Computed values

C10H8FNO2S (P-1) by r²SCAN -> theoretical band gap 4.40 eV
Co2FeB2 (P4/mbm) by PBEsol+DMFT -> theoretical band gap 0.00 eV
AlAuS2 (P4_2/m) by HLE16 -> theoretical band gap 4.53 eV
V2Se3Te (R3m) by PBEsol+DMFT -> theoretical band gap 0.00 eV
GaAl2Sb3 (P3m1) by HSE06@PBE -> theoretical band gap 1.13 eV
Zn6STe5 (P3m1), biaxial ε∥ = +3%, (10-10) plane by HSE06 -> theoretical band gap 1.18 eV
HgLi2SiS2Se2 (Ama2) by HSE06 -> theoretical band gap 2.32 eV
In5MnYb (P4/mmm) by r²SCAN (remark: 4f levels left out) -> theoretical band gap 0.00 eV
YBa4SbS8 (Cmmm) by vdW-DF-C09 -> theoretical band gap 0.31 eV
AgLa5S8 (I-4), biaxial ε∥ = +1.6%, (100) plane by r2SCAN0 -> theoretical band gap 3.37 eV
SiSb (R3m) by LDA (remark: doubtful: the gap is so narrow that the bands may be crossed or inverted) -> theoretical band gap 0.02 eV
In4NP2As (I-42m) by HSE06 -> theoretical band gap 0.29 eV
TaNb6 (I4/mmm), +1.6% biaxial strain in the (001) plane by HSE06 -> theoretical band gap 0.00 eV
PtRu2Zr3 (P4/mmm), biaxial ε∥ = +3%, (001) plane by HSE06 -> theoretical band gap 0.00 eV
lead(II) telluride (P6_3/mmc), uniaxial strain ε = -2% along [0001] by r²SCAN -> theoretical band gap 0.15 eV [expt.: unstrained PbTe (Fm-3m): band gap = 0.31 eV (direct)]
Al3CuP2Se2 (P-4m2) by PBEsol -> theoretical band gap 0.88 eV
A-type gadolinium(III) oxide by HSE06 (remark: doubtful: the k-points may have missed a band edge, or a crossing of bands) -> theoretical band gap 5.58 eV [expt.: Gd2O3 (cubic, Ia-3): band gap = 5.4 eV]
RuSr2BaSb2O6 (P3m1), (0001) biaxial strain, ε∥ = +3%, ε⊥ = 0 by OFR2 -> theoretical band gap 0.00 eV
AlB4N5 (I-4m2), biaxial ε∥ = -0.5%, (100) plane by HSE06 -> theoretical band gap 4.62 eV
Bi2Te3O10 (C2/c) by HSE06 -> theoretical band gap 3.99 eV
scandium monosilicide (Pnma) by vdW-DF-cx -> theoretical band gap 0.00 eV [expt.: ScSi (Cmcm): band gap = 0 eV (metallic, no gap)]
C10H14MgN4O8 (P-1) by HSE06+D3 -> theoretical band gap 4.82 eV
ZnPb3SSe3 (Cm) by HSE06 -> theoretical band gap 1.64 eV
CClP (I4mm), at 1.5 GPa by r2SCANh -> theoretical band gap 3.65 eV
ZrSn3S7Te (P3m1) by HSE06 -> theoretical band gap 0.00 eV
MnFe3Ni12 (P4/mmm), -0.5% uniaxial strain along [110] by HSE06 -> theoretical band gap 0.00 eV
Al2B2NAs3 (Amm2) by vdW-DF3-opt1 -> theoretical band gap 0.00 eV
GaNbTiHf (P4mm) by HSE06 -> theoretical band gap 0.00 eV
Al2Ga2Co3 (R-3m) by SOGGA -> theoretical band gap 0.00 eV
Al3InNAs3 (Pmm2) by evGW0@r2SCAN -> theoretical band gap 1.15 eV
GeGa2S4 (C2/m) by r²SCAN -> theoretical band gap 0.19 eV
A15 PtCr3, biaxial ε∥ = +2.25%, (111) plane by r²SCAN -> theoretical band gap 0.00 eV